When a film of CaF2(110) [Fm-3m] on ZnO(11-20) [P63mc], fit 3 is calculated with r²SCAN+rVV10, the work per unit area to separate the interface into two free surfaces is 0.748 J/m^2, the minimum distance across the interface d_min is 2.00 Å and the interface dipole potential step ΔV is -1.19 eV.
We ran r²SCAN+rVV10 on Fm-3m BaTe(100) on Immm Rb2PtS2(001) and found that its work per unit area to separate the interface into two free surfaces is 0.310 J/m^2, its minimum distance across the interface d_min is 3.72 Å and its interface dipole potential step ΔV is 1.17 eV.
We ran r2SCAN meta-GGA on the (112) surface of TaNiB (Pnma) (no spin) and found that its surface energy is 3.28 J/m^2.
When a ZrSiO4(100) [I41/amd]/Na3OCl(110) [Pm-3m] junction is calculated with r²SCAN+rVV10 with HSE06 band edges, the valence band step from Na3OCl to ZrSiO4 is -4.04 eV and the conduction band step from Na3OCl to ZrSiO4 is -1.21 eV.